First-principles data

With DFT (PBEsol), we obtain for YInSc2N4 (Cmmm) an E_f of -1.4 eV atom⁻¹.
With DFT (PBEsol), we obtain for NiAuHf2 (Amm2) an E_f of -0.5 eV atom⁻¹.
Calculations on Hg3CaF8 (Pm-3m) with DFT (PBEsol) yield an E_f of -2.1 eV atom⁻¹.
With DFT (r2SCAN), we obtain for YGaV2O8 (I-4) an E_f of -2.7 eV atom⁻¹.
With MACE-MPA-0 (machine-learned potential), we obtain for InZr2S4 (P2/m) an E_f of -1.3 eV atom⁻¹.
With hybrid DFT (HSE06), we obtain for Zn2HgMg2Te5 (R3m) an E_f of -0.7 eV atom⁻¹.
With DFT (PBEsol), we obtain for SnZnAsSb (Cc) an E_f of -0.1 eV atom⁻¹.
With LAK, we obtain for CaLaAl2Si2 (P-3m1) an E_f of -0.5 eV atom⁻¹.
Calculations on Bi3SbSSeTe4 (Cm) with DFT-LDA (remark: doubtful: it includes the strain energy of another functional's geometry) yield an E_f of -0.2 eV atom⁻¹.
With hybrid DFT (HSE06), we obtain for HgPb3Se2Te2 (P3m1) an E_f of -0.3 eV atom⁻¹.
Calculations on ordered W0.75Mo0.25 (Cmmm) with r²SCAN-L (remark: doubtful: it includes the strain energy of another functional's geometry) yield an E_f of 0.0 eV atom⁻¹.
With hybrid DFT (HSE06), we obtain for ordered Ta0.5Nb0.5W2 (Cmm2) (remark: doubtful: it includes the strain energy of another functional's geometry) an E_f of 0.0 eV atom⁻¹.
Calculations on BeZnSn2As4 (I-4) with hybrid DFT (HSE06) yield an E_f of -0.3 eV atom⁻¹.
Calculations on Li2Zn2PSb (R3m) with SevenNet-0 (machine-learned potential) yield an E_f of -0.4 eV atom⁻¹.
With r²SCAN+SOC, we obtain for Mg6CdZn2W3 (Fmmm) (remark: doubtful: it includes the strain energy of another functional's geometry) an E_f of 0.6 eV atom⁻¹.
Calculations on PtCu2Nb (P4/mmm) with PBEsol+SOC (remark: doubtful: it includes the strain energy of another functional's geometry) yield an E_f of 0.0 eV atom⁻¹.